When beta-LiSn (I41/amd) (r2SCAN structure) is calculated with HSE, the areal ballistic conductance for transport normal to the (001) plane is 0.365 ×10¹⁵ S/m², the areal ballistic conductance for transport normal to the (100) plane is 0.367 ×10¹⁵ S/m², the areal ballistic conductance for transport normal to the (110) plane is 0.386 ×10¹⁵ S/m², the areal ballistic conductance for transport normal to the (101) plane is 0.368 ×10¹⁵ S/m² and the areal ballistic conductance for transport normal to the (111) plane is 0.386 ×10¹⁵ S/m².

We ran r²SCAN+rVV10 on one H2O molecule in a-SiC:H with 42 at.% H (modeled as Si₄₀C₄₄H₆₀) (in the limiting constriction of one cell, whose centre lies 1.59 Å from the nearest atom of the undistorted network, shortest contact 1.77 Å for H···H) (remark: not checked against measurements; the glass is a bond-switching model; what the saddle joins is unconfirmed; the barrier is only a lower bound for its path; a lower path may be missing) and found that its E_a for permeation (highest transition state on the easiest route through the glass vs. the free gas) is 0.41 eV, its percolation barrier for diffusion through the glass, measured from the deepest site is 0.83 eV and its ZPE correction to the activation energy of permeation is 0.07 eV.

When the As_Ti defect in rutile (TiO₂) is calculated with HSE (remark: this method missed its lab check), the maximum stable charge state is 1 e and the minimum stable charge state is -1 e.

When the dissociation of MoCl₂(NH₂)⁻ into MoCl(NH₂)⁻ and Cl in the gas phase is calculated with ωB97M-V//ωB97X-D3(BJ) (remark: not checked against measurements; a ground state's spin is unsure), the 0 K dissociation energy is 4.64 eV.

When an In atom (with a share of the trapped electrons; neighbours O at 2.09, 2.29, 2.37 and 2.52 Å; nearest metal Zn at 2.97 Å; 1.81 Å from the defect) at an O vacancy (charge 0; the missing O was bonded to 2 In, 1 Ga and 1 Zn; nearest metals Zn at 1.8 Å, In at 1.8 Å, Ga at 2.3 Å, In at 2.6 Å and Zn at 3.3 Å) in amorphous InGaZnO_x (In/Ga/Zn molar ratio 1/3/6) is calculated with HSE06 on r²SCAN geometries (remark: such values missed their lab check, which had only other elements; a learned potential made the glass; it may ionize in a larger cell), the C_Q (e²qQ/h) of ¹¹⁵In is -361 MHz and the asymmetry parameter η of the electric field gradient tensor is 0.39.

When the etch step (*NH)2(*O)Si(OH) + HCl(g) → (*NH)(*O)SiCl(OH) + *NH2 (HCl breaking the Si-N back bond) on a-Si₂N₂O with coverages of 1.7 nm⁻² for NH₂, 3.4 nm⁻² for OH and 3.4 nm⁻² for NH (Si site, starting coordination 2 O (1.62, 1.66 Å) + 2 N (1.70, 1.73 Å), rupture of the 1.73 Å bond, lateral cell area 1.18 nm²) is calculated with HSE06-D3(BJ)//r²SCAN+rVV10 (remark: r2SCAN+rVV10 missed its lab check on barriers; a higher saddle may lie on the way; its edge-sharing tetrahedra may be unusually reactive; one patch of a glass that a learned potential made; one site of one small amorphous model; the saddle covers only a later part of the step; the saddle covers only part of the step; the surface is metastable, as it has a lower form), the activation energy of the reverse reaction is 0.63 eV.

When the reaction AlHBr2* → AlHBr* + Br* on Al-terminated Al3Ti(110) is calculated with rev-vdW-DF2 (remark: this method missed its lab check; the top lies below the separated reactants or products), the forward activation barrier from the adsorbed reactant is 0.27 eV and the E_TS relative to the gas-phase reactant is -1.85 eV.

When Hf(NH)Cl₄* → HfCl₄* + NH* on Hf/N-terminated HfN(100) is calculated with r²SCAN+rVV10//rev-vdW-DF2 (remark: the same calculation in rev-vdW-DF2 missed its lab check; the program warned about an electronic state; the barrier may be too low, as DFT didn't follow the whole path), the forward activation barrier from the adsorbed reactant is 2.12 eV.

We ran r²SCAN+rVV10 on one H2 molecule in borosilicate glass (BSG) with 4 B atoms per 15 Si atoms (Si₃₀B₈O₇₂ cell) (static structure, most stable location in one simulation box, center-to-nearest-atom distance in undisturbed glass: 3.07 Å, shortest contact: H···O 2.75 Å) (remark: the glass is a bond-switching model) and found that its overall charge on the molecule by Bader partitioning is 0.00 e, its guest molecule bond length is 0.746 Å, its maximum host-atom displacement is 0.03 Å and its E_strain (glass) is 0.00 eV.

We ran r²SCAN ΔSCF on r²SCAN+rVV10 geometries on a Cl atom (bonded to Ta; Cl-Ta 2.27 Å) of intact adsorbed TaCl5 on clean NiSi(010) (Pnma setting, b the shortest axis) (coverage 0.89 × 10¹⁴ cm⁻²) (remark: not checked against measurements; the thin slab distorts; the surface is metastable, as it has a lower form; at best metastable, as a reacted form is lower) and found that its Cl 2p3/2 binding energy shift relative to Cl bonded to Ta in gas-phase TaCl₅ (2.32 Å from its heavy neighbor), with the adsorbate-free surface's work function added is -1.88 eV, its initial-state part of the Cl 2p3/2 shift (relative to Cl bonded to Ta in gaseous TaCl5, 2.32 Å from its heavy neighbour, after adding the adsorbate-free surface's work function) is 0.35 eV and its final-state (screening) part of the Cl 2p3/2 shift (relative to Cl bonded to Ta in gaseous TaCl5, 2.32 Å from its heavy neighbour, after adding the adsorbate-free surface's work function) is -2.23 eV.

We ran r²SCAN+rVV10 on the 8-formula-unit SrHfO₃ perovskite supercell with 1 Sc substituted for Hf and 1 F for O (lowest in energy of the arrangements tried, cell shape and volume relaxed, space group P1) (remark: not checked against measurements) and found that its maximum O displacement from the ideal position is 0.48 Å and its maximum F displacement from the ideal position is 0.46 Å.

When the gas-phase dissociative ionization e⁻ + SeCl(OMe) → Se(OMe) + Cl⁺ + 2 e⁻ is calculated with PBE0-D3(BJ)//ωB97X-D3(BJ) (remark: not checked against measurements), the E_th (thermochemical, 0 K) is 15.66 eV.